rutile VO2, ε_biax = +2.4% in the (001) plane | GGA-PBEsol (remark: doubtful) | spin polarization around the Fermi energy: 70.11 % | E_strain: 14.30 meV per atom
Cu3Au-type PtNi3 | GGA-PBEsol | spin polarization around the Fermi energy: -69.89 % | maximum atom-resolved spin moment: 0.695 μB
TaVNb2S8, sheet | WC (remark: doubtful) | spin polarization around the Fermi energy: 27.94 %
Mn2CoNi (P4/mmm) | r²SCAN (remark: doubtful) | spin polarization around the Fermi energy: 67.95 %